We ran r²SCAN on HgGa4As4Se (R3m) (remark: doubtful) and found that its mean phonon thermal conductivity κph at a temperature of 300 K is 4.494 W/m·K, its lattice thermal conductivity parallel to c (300 K) is 1.453 W/m·K and its κl,avg (300 K, no isotope scattering) is 4.566 W/m·K. When Hf2Nb2CN2 (Imm2, #44) is calculated with HSE06, the V/N is 12.7 Å^3/atom. We ran GGA-PBEsol on Co8Sn (I4/mmm, #139) and found that its vt (polycrystal) is 3.111 km/s and its Debye temperature from elastic wave velocities is 461.2 K. We ran revTPSS on VIrO4 (Cmmm, #65) and found that its density of states N(E) averaged over approximately EF ± 0.4 eV is 0.517 states/eV per atom, its DOS spin polarization near EF is 41.78 % and its largest local spin magnetic moment μ_spin is 0.848 μB.